TiWCo4 [F-43m]; PBE; electronic density of states near the Fermi level (within about 0.4 eV) 1.612 states/eV per atom; degree of spin polarisation around E$_F$ -9.79 %; largest single-site spin moment (m$_{max}$) 0.412 μB
Nb2Mo2W2IrPt [P1], 2 + 2 superlattice; SCAN; electronic density of states near the Fermi level (within about 0.4 eV) 0.947 states/eV per atom
ScTaAlAs [Pm, No. 6]; SCAN; electronic density of states near the Fermi level (within about 0.4 eV) 0.328 states/eV per atom
TaVNb$_2$N$_4$ [Pmm2, No. 25], 1/1 superlattice; AM05; electronic density of states near the Fermi level (within about 0.4 eV) 0.139 states/eV per atom
GaInNAs [P3m1, No. 156]; r²SCAN; electronic density of states near the Fermi level (within about 0.4 eV) 0.256 states/eV per atom
CoCu [P4/mmm, No. 123], 3/3 superlattice; PBE; electronic density of states near the Fermi level (within about 0.4 eV) 0.869 states/eV per atom; degree of spin polarisation around E$_F$ -61.29 %; largest single-site spin moment (m$_{max}$) 1.652 μB; directionally averaged bare plasma frequency 6.280 eV; in-plane Drude plasma frequency 6.393 eV; c-axis Drude plasma frequency 6.049 eV
HfZrCN [P$\bar{6}$m2, No. 187], 4/4 superlattice; PBEsol; electronic density of states near the Fermi level (within about 0.4 eV) 0.245 states/eV per atom
NbCoPtAl [Pmmm, No. 47]; LDA (remark: doubtful: the average over energy may be far from the value at the Fermi level itself, and can even change the other way); electronic density of states near the Fermi level (within about 0.4 eV) 1.050 states/eV per atom
PdNiGe$_2$ [Pmc2$_1$, No. 26]; PBE; electronic density of states near the Fermi level (within about 0.4 eV) 0.285 states/eV per atom
TiHfCN [P4/mmm, No. 123]; r²SCAN; electronic density of states near the Fermi level (within about 0.4 eV) 0.298 states/eV per atom
Ni$_4$PtGeSi$_2$ [Pmm2, No. 25], 1/1 superlattice; PBE (remark: doubtful: the average over energy may be far from the value at the Fermi level itself, and can even change the other way); electronic density of states near the Fermi level (within about 0.4 eV) 0.602 states/eV per atom
Pb4C2SnGe [P3m1], 1 + 1 superlattice; TPSS; electronic density of states near the Fermi level (within about 0.4 eV) 0.367 states/eV per atom